DFT results

HgAgBr3 (Cc) / r2SCAN+rVV10 / ρ_calc: 6.11 g/cm3 / E_hull (compound itself excluded from the hull): 44 meV/atom / cohesive energy (E_coh): 2.13 eV atom⁻¹